First-principles data

Q: What does MACE-MPA-0 (machine-learned potential) give for ZnCdGeSiO6 (Pc)?
A: The E_form is -1.79 eV atom⁻¹.

Q: What does DFT (LDA) give for 2H-SnS2 (P-3m1) (remark: doubtful: it includes the strain energy of another functional's geometry)?
A: The E_form is -0.51 eV atom⁻¹.
In experiments on it, the formation enthalpy is -0.5307 eV/atom (298 K).

Q: What does DFT (LDA) give for skippenite (Bi2Se2Te) (R-3m)?
A: The E_form is -0.28 eV atom⁻¹.
Measurements on it find a formation enthalpy of -128 kJ/mol.

Task: estimate the DFT-PBE result for ε-SnAg3.
Answer: E_form -0.03 eV atom⁻¹
In the lab, it shows a formation enthalpy of -16.8 kJ/mol (298 K).

Task: estimate the TPSS result for monoclinic WCrTi4N6 (C2/m) (remark: doubtful: it includes the strain energy of another functional's geometry).
Answer: E_form -1.29 eV atom⁻¹

Task: estimate the MACE-MPA-0 (machine-learned potential) result for tetragonal In4P3Sb (I-42m).
Answer: E_form -0.18 eV atom⁻¹

Q: What does r2SCAN+rVV10 give for monoclinic AgNa2LiO2 (C2/c)?
A: The E_form is -1.12 eV atom⁻¹.

Task: estimate the DFT-PBE result for defect chalcopyrite cadmium indium telluride.
Answer: E_form -0.38 eV atom⁻¹

Q: What does DFT-PBE give for cubic NbC (niobium(IV) carbide) (F-43m)?
A: The E_form is -0.04 eV atom⁻¹.
Measurements on NbC (Fm-3m) find a formation enthalpy of -138.9 kJ/mol, or -0.7198 eV/atom (298 K).

Q: What does DFT-r2SCAN give for trigonal Re8Ti3Zr (P3m1)?
A: The E_form is -0.29 eV atom⁻¹.

Task: estimate the DFT-PBEsol result for monoclinic Al2GaB2N5 (Cm).
Answer: E_form -1.03 eV atom⁻¹

Q: What does PBE+D3 give for hexagonal Ga2TeSe (P-6m2)?
A: The E_form is -0.45 eV atom⁻¹.

Task: estimate the SevenNet-0 (machine-learned potential) result for Cu4InGa3O8 (P2/m).
Answer: E_form -1.29 eV atom⁻¹

Task: estimate the PET-OMat-S+D3(BJ) (machine-learned potential) result for monoclinic Sn2ZrHfS8 (Pm).
Answer: E_form -1.09 eV atom⁻¹

Q: What does DFT-PBEsol give for monoclinic AgMo (P2_1/m)?
A: The E_form is 0.38 eV atom⁻¹.

Q: What does MACE-MPA-0 (machine-learned potential) give for Ni6BSi2 (P-62m)?
A: The E_form is -0.49 eV atom⁻¹.

Q: What does RPBE give for orthorhombic Nb4CaSrLi4O14 (Amm2) (remark: doubtful: it includes the strain energy of another functional's geometry)?
A: The E_form is -2.52 eV atom⁻¹.

Task: estimate the DFT-PBEsol result for HfZr2TiO8 (I-4).
Answer: E_form -3.47 eV atom⁻¹

Q: What does DFT-PBEsol give for monoclinic Al2GaIn3As2Sb4 (C2)?
A: The E_form is 0.01 eV atom⁻¹.

Task: estimate the PBE+rVV10L result for NbWS4 (Cm) (remark: doubtful: it includes the strain energy of another functional's geometry).
Answer: E_form -0.98 eV atom⁻¹

Task: estimate the PET-OMAD-S (machine-learned potential) result for orthorhombic Ga3As2Sb (Imm2).
Answer: E_form -0.24 eV atom⁻¹

Task: estimate the PBE+D4 result for trigonal AlInN2 (P3m1) (remark: doubtful: it includes the strain energy of another functional's geometry).
Answer: E_form -0.67 eV atom⁻¹

Q: What does DFT-PBEsol give for rhombohedral Ca2N (calcium subnitride) (R-3m)?
A: The E_form is -0.86 eV atom⁻¹.

Task: estimate the PET-OMat-S (machine-learned potential) result for hexagonal Al9Fe2Ba (P6/mmm).
Answer: E_form -0.32 eV atom⁻¹